First-principles data

compound	symmetry	method	computed band gap E_g [eV]
BaPtF4	I4/mcm	hybrid DFT (HSE06)	4.23
NaGaSiS4	I222, #23	HSEsol	3.79